strained cells' stresses (r2SCAN) predicts that Lu3Au3Sb4 in I-43d has a longitudinal modulus used as AMSET input of 145 GPa. strained cells' stresses (r2SCAN) gives Al2GaN3 in Cm a longitudinal modulus used as AMSET input of 374 GPa. strained cells' stresses (r2SCAN+rVV10) gives MgCdGe2P4 in I-4 (temperature: 600, carriers: electrons, doping: 19) a longitudinal modulus used as AMSET input of 124 GPa. strained cells' stresses (r2SCAN) predicts that Cu2SiS3 in Cmc21 has a longitudinal modulus used as AMSET input of 141 GPa. strained cells' stresses (r2SCAN+rVV10) predicts that HgTeSe2 in C2/m has a longitudinal modulus used as AMSET input of 58 GPa. strained cells' stresses (r2SCAN+rVV10) predicts that stannite copper magnesium tin sulfide has a longitudinal modulus used as AMSET input of 109 GPa. strained cells' stresses (r2SCAN+rVV10) predicts that Mg3HgTe4 in R3m (temperature: 300, bands: hse06, carriers: electrons, doping: 19) has a longitudinal modulus used as AMSET input of 57 GPa. strained cells' stresses (r2SCAN) gives defect chalcopyrite mercury thiogallate in I-4 a longitudinal modulus used as AMSET input of 75 GPa. strained cells' stresses (r2SCAN) gives Cu2ZnSnS4 in Pmn21 a longitudinal modulus used as AMSET input of 119 GPa. strained cells' stresses (r2SCAN+rVV10) predicts that Th2N2S in P-3m1 has a longitudinal modulus used as AMSET input of 223 GPa. strained cells' stresses (r2SCAN) gives antiperovskite Ca3SbN a longitudinal modulus used as AMSET input of 135 GPa. strained cells' stresses (r2SCAN+D4) predicts that As4Te3Se3 in R3m has a longitudinal modulus used as AMSET input of 62 GPa.